DFT results

Au-Zn-Ga compound Au5Zn6Ga (Cmmm) | DFT (r2SCAN) | width of the energy range where the principal components of Re ε differ in sign: 0.00 eV | average interband contribution to Im(ε) in the 800–2500 nm range: 54
V-Cr-Mn compound VCrMn (I4mm) | DFT (r2SCAN) | mean net atomic charge of V from Bader analysis: 0.48 e | mean net atomic charge of Cr from Bader analysis: -0.12 e | mean net atomic charge of Mn from Bader analysis: -0.37 e
Ti-W compound TiW7 (R-3m) | DFT (r2SCAN) | mean net atomic charge of Ti from Bader analysis: 1.24 e | mean net atomic charge of W from Bader analysis: -0.18 e
SrGeSe2 (C2/c) | r2SCAN+rVV10 | bulk modulus B0: 36 GPa